First-principles data

## gaseous LaCl3(thf)⁻, doublet, anion of: trichloro(tetrahydrofuran)lanthanum
ωB97X-D3(BJ) results
Hirshfeld spin population on the tetrahydrofuran ligand: 0.08